DFT results

At the r2SCAN level, a Ga atom (bonded to 4 O; 3.93 Å from the defect) at an O vacancy (charge +2; the missing O was bonded to 1 In, 1 Ga and 1 Zn; nearest metals In at 2.3 Å, Zn at 2.4 Å, Ga at 2.7 Å, Zn at 2.9 Å and Zn at 3.5 Å) in InGaZnO$_4$ in a low-density amorphous state at 4.75 g/cm³ (remark: not checked against measurements; a learned potential made the glass; includes a lasting rearrangement of the glass; without the cell's charged background, about 0.2 eV higher per unit of positive charge; with the core hole its sign may differ) shows an initial-state Ga 1s binding-energy shift (relative to its element's mean in the defect-free film) of 0.06 eV and an initial-state Ga 1s binding-energy shift (relative to the same atom without the defect) of 0.27 eV.